Calculated properties

formula  space group  system  functional  remark  work function φ [eV]
RuZn3  -  (100) film, about 7 Å thick, with Cd for the outermost Zn  GGA-PBEsol  -  4.6
TaWS2Se2  -  neutral Se vacancy (next to 1 Ta and 2 W) in a sheet, 36-atom cell  r2SCAN+SOC  doubtful  5.6
Rh2 Sn1 Y3  -  film with its surfaces parallel to the (101) planes, roughly 10 angstroms thick, using the ordered phase's crystallographic axes, outermost rhodium atoms replaced by cobalt  HSE  -  3.0
Ag1 In2 Ni2  -  film with its surfaces parallel to the (11-20) planes, approx. thickness 9 Å, Au instead of the outermost Ag  BEEF-vdW  -  4.6
HfTa2MoC3  R3m  (11-20) surface, 4.7 Å film  r²SCAN  -  3.8
Si1 Ti2(10-10) surface  P6_3/mmc  slab thickness = 3.8 Å  r²SCAN  -  4.0
Au1 V8(101) surface  I4/mmm  slab thickness = 5.8 Å  r²SCAN  -  3.9
Rh1 Sn2(101) surface  I4/mcm  slab thickness = 10.6 Å  DFT-LDA  -  4.4
Co1 Ge1 Mo1(001) surface  Pnma  slab thickness = 13.9 Å  r²SCAN  -  4.4
Co1 Sn1 Tc1 Ti1(110) surface  F-43m  slab thickness = 6.5 Å  GGA-PBEsol  -  4.5
Au2 Zn3(010) surface  Fdd2  slab thickness = 13.2 Å  HSE  -  4.5
Al1 Pt6 Y2(001) surface  C2/m  slab thickness = 12.0 Å  r²SCAN  -  4.6
Al3 Mg3 Rh1 Si2(10-10) surface  P-62m  slab thickness = 5.8 Å  optB88-vdW  -  4.5
Co3Cu4  I4mm  (100) surface, 5.0 Å film  r²SCAN  doubtful: the cells may differ in a second way, such as a distortion that only some of them made, so their differences needn't come from the stated change  4.6
Ir2 La2 P3 Pt2(100) surface  I-4m2  slab thickness = 8.2 Å  HSE  -  4.1
Al6 Cu5 Rh1(010) surface  Cmmm  slab thickness = 18.9 Å  r2SCAN+D3(BJ)-ATM+SOC  -  4.7
Cu3 Sn1(11-20) surface  P6_3/mmc  slab thickness = 5.5 Å  HSE  doubtful  4.2
MoRh2  Pnma  (001) surface, 12.3 Å film  r2SCAN+SOC  -  4.3
RuPtO4  P21/c  (010) surface, 6.7 Å film  r2SCAN+SOC  -  6.3
Ba3 N1 Sn1(11-20) surface  P6_3/mmc  slab thickness = 11.3 Å  GGA-PBEsol  -  2.3
LaNiAu2  Cmcm  (001) surface, 15.0 Å film  GGA-PBEsol  -  4.4
As2 Pd8 Pt1(110) surface  C2/m  slab thickness = 7.7 Å  HSE  -  4.7
Fe3 La1 Ta2(101) surface  P4/mmm  slab thickness = 11.6 Å  r²SCAN  -  3.6
Nb1 Pd2  -  film with its surfaces parallel to the (010) planes, ≈10-Å-thick layer  HSE  -  4.3
MnCoSn4  I422  (100) surface, 12.9 Å film  r²SCAN  doubtful  4.2
Ge4 Ir1 Rh1(110) surface  I4_1/amd  slab thickness = 8.3 Å  DFT-LDA  -  4.8
Sb2 Te3  -  Pb atom occupying a Sb lattice site in a sheet, Pb doping level: 5.56%  r²SCAN  -  5.2
Ba1 Cu1 Ge3  -  film with its surfaces parallel to the (100) planes, ~9 Å thick, indexed on the ordered crystal's axes  DFT-LDA  -  3.8
Ag5 Mg4 Zr1(101) surface  P4/mmm  slab thickness = 12.4 Å  GAM  -  3.7
Ag4 Cu1(110) surface  P4/mmm  slab thickness = 6.1 Å  r²SCAN  -  4.3
Nb2 W1  -  film with its surfaces parallel to the (001) planes, approx. thickness 10 Å, Si instead of the outermost Nb  GGA-PBEsol  -  4.6
LaRuSn  -  (001) film, about 10 Å thick (on the ordered crystal's own axes), with Y for the outermost La  r²SCAN  -  3.2